First-principles data

formula & symmetry & functional & incompressibility [GPa] & lab value \\
\hline
normal spinel Mg2SnO4 & Fd-3m & MACE-MPA-0 (machine-learned potential) & 148 & - \\
rock-salt YN & - & DFT-PBE & 160 & - \\
cubic CdTe & - & DFT-PBE & 35 & bulk modulus 42 GPa (cubic ZnS type, mean cation polyhedral modulus, equals crystal's by symmetry) \\
ScInGaAlS6 & #146 & MACE-MPA-0 (machine-learned potential) & 84 & - \\
TiMoN & I41md & DFT-PBEsol & 196 & - \\
Cd10Se8TeS & C222 & Stillinger-Weber (force field) & 53 & - \\
W4Se7Te & #6 & GFN1-xTB (tight binding) & 61 & - \\
In3AlGaP5 & #8 & PET-MAD-S 1.6 (machine-learned potential) & 69 & - \\
Zn5S2Se2Te & Imm2 & MACE-MPA-0 (machine-learned potential) & 56 & - \\
ScGaO3 & C2/m & MACE-MPA-0 (machine-learned potential) & 149 & - \\
InGa6As2Sb5 & #160 & PET-OMAD-S (machine-learned potential) & 51 & - \\
TiSiN2O & #4 & MACE-MPA-0 (machine-learned potential) & 68 & - \\
HfZrSiGe & #31 & PET-MAD-S 1.6 (machine-learned potential) & 128 & - \\
Sc5InN6 & P-3m1 & DFT-PBEsol & 208 & - \\
ScAlO3 & #155 & SevenNet-l3i5+D3(BJ) (machine-learned potential) & 204 & ScAlO3 (orthorhombic perovskite, Pnma): bulk modulus 232 GPa (298 K) \\
cubic SrSnO3 & #221 & DFT (LDA) & 174 & - \\